Calculated properties

1. otherwise hydrogen-terminated Si(110) surface, reaction AsH3(g) → AsH2* + H* (dissociative adsorption) at two bonded surface atoms (bare Si and bare Si), 1.25 nm² cell: transition-state theory on HSE06-D3(BJ)//r²SCAN+rVV10 with a CCSD(T) cluster correction (remark: r2SCAN+rVV10 missed its lab check on barriers) log10 r (r in s⁻¹ per free site), from the gas phase at 1 Torr and 400 °C 3.7, log10 r (r in s⁻¹ per free site), from the gas phase at 1 Torr and 600 °C 3.5, log10 r (r in s⁻¹ per free site), from the gas phase at 1 Torr and 800 °C 3.4, log10 r (r in s⁻¹ per free site), from the gas phase at 1 Torr and 1000 °C 3.4, log10 of the rate coefficient in s⁻¹ for crossing the barrier out of the adsorbed state at 400 °C 8.8, log10 of the rate coefficient in s⁻¹ for crossing the barrier out of the adsorbed state at 600 °C 9.8
2. hydroxylated (101) surface of α-cristobalite SiO2 with 4.9 single silanol groups nm⁻², etch step F2(g) → F (near the surface, with no covalent bond to it) + F (on the site's own Si), with none of the surface's bonds parted, where F isn't free, but shares its unpaired electron with O, 2.1 Å away (the first reaction of F2 near the Si-O back bond of (*O)3SiF), 1.63 nm² cell: transition-state theory on RPBE//r²SCAN+rVV10 (remark: r2SCAN+rVV10 missed its lab check on barriers; a lower path may exist; a spin crossing wasn't calculated; another bond may react more easily) log10 r (r in s⁻¹ per free site) from the gas phase at 1 Torr, 25 °C -18.6, log10 r (r in s⁻¹ per free site) from the gas phase at 1 Torr, 250 °C -9.3, log10 r (r in s⁻¹ per free site) from the gas phase at 1 Torr, 600 °C -4.1